First-principles data

| crystal | space group | system | functional | calculated direct band gap [eV] | harmonic average of the effective mass of holes over crystal directions [mₑ] |
|---|---|---|---|---|---|
| MgGeF4 | P1 | isolated sheet, 2 layers | HSEsol | 5.789 | 2.011 |